Simulation summary

| Formula | Space group | System | Functional | Remark | Result |
|---|---|---|---|---|---|
| barium platinum telluride (BaPtTe) | I4<sub>1</sub>md, no. 109 | - | PBEsol | - | volume 28.1 Å³/atom |
| tantalum silicide (TaSi) | Cmcm, no. 63 | - | MS-B86bl | - | calculated band gap 0.00 eV |
| antimony(III) oxyfluoride (SbOF) | P2<sub>1</sub>, no. 4 | - | PET-OMat-S+D3(BJ) (machine-learned potential) | - | lowest optical phonon at the zone centre (negative if imaginary) 91.76 cm⁻¹ |
| beryllium magnesium zinc sulfide (BeMgZn<sub>2</sub>S<sub>4</sub>) | P-42m, no. 111 | - | BEEF-vdW | - | bulk modulus 70 GPa |
| niobium carbide (Nb<sub>3</sub>C) | Cmcm, no. 63 | - | vdW-DF2 | - | energy of formation -0.09 eV/atom |
| Al3PAsSb | P3m1 | - | WC | doubtful: it includes the strain energy of another functional's geometry | energy of formation -0.35 eV/atom |
| silver zinc lead telluride (Ag<sub>2</sub>ZnPbTe<sub>4</sub>) | I-42m, no. 121 | at 1 GPa | MACE-MPA-0 (machine-learned potential) | without LO-TO splitting | top optical phonon 176 cm-1 |
| aluminum nitride (AlN) | Fm-3m, no. 225 | +1% biaxial strain in the (001) plane | WC | - | energy relative to the unstrained cell 2.208 meV/atom; mean in-plane stress, positive in tension 4.649 GPa |
| potassium lithium gallium fluoride (K<sub>2</sub>LiGaF<sub>6</sub>) | Fm-3m, no. 225 | on the lattice of K2LiAlF6 | PBEsol | without LO-TO splitting | top optical phonon 546 cm-1 |
| In<sub>3</sub>SeS | P2/m, no. 10 | - | HISS | - | density of states within about 0.4 eV of the Fermi level 0.141 states/eV per atom; energy of mixing from In3Se2 and In3S2 in the R-3m structure 5.278 meV/atom |
| Si<sub>6</sub>GeCSn<sub>4</sub> | C2, no. 5 | +1.2% biaxial strain in the (001) plane | OFR2 | - | density of states within about 0.4 eV of the Fermi level 0.131 states/eV per atom |
| zirconium tin germanide (Zr<sub>8</sub>SnGe<sub>3</sub>) | I4mm, no. 107 | - | LDA | - | density of states within about 0.4 eV of the Fermi level 0.757 states/eV per atom |
| NaLa<sub>2</sub>TaS<sub>2</sub>O<sub>4</sub> | P1, no. 1 | - | r2SCAN | - | static permittivity 20.9 |
| Nb<sub>3</sub>W<sub>2</sub> intermetallic | Fmmm, no. 69 | - | r²SCAN+rVV10+SOC | - | density of states within about 0.4 eV of the Fermi level 0.853 states/eV per atom |
| calcium gallium silicide (CaGa<sub>2</sub>Si<sub>2</sub>) | P6<sub>3</sub>/mmc, no. 194 | - | MS0 | doubtful: it includes the strain energy of another functional's geometry | energy of formation -0.09 eV/atom |
| titanium disulfide (TiS<sub>2</sub>) | I4/m, no. 87 | - | HISS | - | calculated smallest direct gap 1.436 eV |
| hafnium germanate (HfGeO<sub>4</sub>) | I4<sub>1</sub>/a, no. 88 | - | LMBJ | - | calculated smallest direct gap 6.525 eV |
| W2GeSi3 | P4mm | - | r²SCAN+SOC | - | density of states within about 0.2 eV of the Fermi level 0.086 states/eV per atom |
| Ni<sub>2</sub>CuAl<sub>3</sub> intermetallic | P-3m1, no. 164 | - | PBEsol | - | lowest optical phonon at the zone centre (negative if imaginary) 121.3 cm⁻¹ |
| NaCdIrH6 | F-43m | at 7.5 GPa | HISS+SOC | - | calculated smallest direct gap 5.606 eV |
| Ca<sub>2</sub>Cu<sub>2</sub>AsSb | P-6m2, no. 187 | +2.4% biaxial strain in the (10-10) plane | PBEsol | - | lowest optical phonon at the zone centre (negative if imaginary) 57.95 cm⁻¹ |
| NbCo<sub>4</sub>Ag intermetallic | F-43m, no. 216 | - | PET-OMat-S (machine-learned potential) | - | longitudinal speed of sound in a polycrystal 5.292 km/s; transverse speed of sound in a polycrystal 2.743 km/s; elastic Debye temperature 390.8 K |
| Ca2Pt3Rh | R-3m | - | PBEsol | - | resistivity times mean free path, ρλ (in the basal plane) 17.59 10⁻¹⁶ Ω m²; resistivity times mean free path, ρλ (along c) 19.23 10⁻¹⁶ Ω m²; Poisson's ratio (Hill average) 0.294; longitudinal speed of sound in a polycrystal 4.579 km/s; transverse speed of sound in a polycrystal 2.474 km/s; elastic Debye temperature 313.7 K |
| Be<sub>2</sub>PN<sub>3</sub> | Cmc2<sub>1</sub>, no. 36 | - | HSE06+BSE | - | refractive index at 589 nm with excitons 2.182 |